With r²SCAN, we obtain for a Ga atom (bonded to 4 O; 3.87 Å from the defect) at an O vacancy holding one H (charge +1; as H on metal; the missing O was bonded to 1 In and 3 Ga; nearest metals Ga at 2.0 Å, Ga at 2.3 Å, Ga at 2.4 Å, In at 2.5 Å and Ga at 3.7 Å) in amorphous InGaZnO4 (remark: such values missed their lab check; a learned potential made the glass) a ⁷¹Ga quadrupolar coupling constant C_Q of -14.2 MHz and an electric field gradient asymmetry parameter of 0.89.